Compound & Symmetry & System & Method & Remark & ²⁹Si principal hyperfine coupling constant (smallest in magnitude) [MHz] & ²⁹Si principal hyperfine coupling constant (intermediate in magnitude) [MHz] & ²⁹Si HF tensor principal value Aii (largest in magnitude) [MHz] \\
\hline
c-elemental silicon & - & interstitial vanadium, charge 0, spin 5/2, about Td symmetry, nucleus: Si with 4 Si at 2.36 Å, 6.09 Å from the atom with the most spin, mean of 24 alike & HSE06 & the ground state is unsure; the isotropic part lacks core polarization & -1.89 & -2.00 & -2.36 \\
4H-carborundum & P6_3mc, #186 & vacancy–Ti complex (VSi–TiSi), 4H polytype, charge -2, spin 1, on the hexagonal site of Si and the quasi-cubic site of Si, about Cs symmetry, nucleus: Si with 4 C at 1.84 to 1.91 Å, 3.65 Å from the atom with the most spin & HSE06 & the isotropic part lacks core polarization & 12.1 & 12.2 & 12.5 \\